{"formula": "unsupported (1̄11) nanosheet comprising 5 cationic layers of m-HfO₂ (P21/c)", "case": "with 3 NH3 taken up on each face per 44 Å² cell", "xc": "PBEsol on r²SCAN+rVV10 geometries", "remark": "not checked against measurements; sensitive to the arrangement of H", "absolute vacuum-level difference between the two surfaces [eV]": 0.01}
{"formula": "unsupported (110) nanosheet comprising 8 cationic layers of m-ZrO₂ (P21/c)", "case": "with 1 NH3 taken up on each face per 39 Å² cell", "xc": "PBEsol on r²SCAN+rVV10 geometries", "remark": "not checked against measurements; sensitive to the arrangement of H", "absolute vacuum-level difference between the two surfaces [eV]": 0.00}
{"formula": "free-standing (010) slab of polar orthorhombic (Pca21) Hf₀.₅Zr₀.₅O₂ with 6 cation layers", "case": "polar axis c, Hf and Zr in alternate planes, with 2 × (O replaced by NH) on each face per 27 Å² cell", "xc": "HSE06 on r²SCAN+rVV10 geometries", "remark": "not checked against measurements; sensitive to the arrangement of H", "absolute vacuum-level difference between the two surfaces [eV]": 0.01, "Δ(E_vac − E_VBM) relative to the bare film (bulk VBM, mean of the two faces) [eV]": -1.57}
{"formula": "6-cation-layer unsupported (001) slab of anatase TiO₂ (space group I41/amd)", "case": "2×2 cell, with 3 H2O taken up on each face per 57 Å² cell", "xc": "PBEsol on r²SCAN+rVV10 geometries", "remark": "not checked against measurements; sensitive to the arrangement of H", "absolute vacuum-level difference between the two surfaces [eV]": 0.00}